Computed values

Within DFT (PBE), Co4NbTa (F-43m) (-2.4% uniaxial strain along [001]) is found to have a theoretical density of 11.25 g/cm3, an average nearest-neighbour interatomic distance of 2.481 Å, a shortest center-to-vertex distance in the Ta coordination polyhedron of 2.735 Å, a maximum distance from Ta to its first-shell neighbors of 2.902 Å and an avg. transverse strain εT of 0.797 %.